DFT results

crystal	system	functional	remark	result
product complex for the gas-phase ligand-exchange reaction WH3F3 + SiH4 → WH4F2 + SiH3F	singlet state	ωB97M-V//ωB97X-D3(BJ)	not checked against measurements	enthalpy change from the free reactants at 298 K -13.2 kJ mol⁻¹
H2O (assisted by NH3) + Si(NH2)F2-N(SiH3)2 (nitride cluster model) in water, fourth transition state of Si-N bond cleavage	3 further explicit waters, etchant at 1 mol/L, associative path; at this point: Si-O forms	ωB97M-V/SMD//B3LYP-D4	-	bond order (Wiberg) of the Si–N linkage to the departing fragment 0.65; net atomic charge of the silicon centre from intrinsic atomic orbitals 1.88 e; IAO partial charge of the leaving nitrogen atom -1.34 e; Wiberg bond order of the Si–O bond being formed 0.14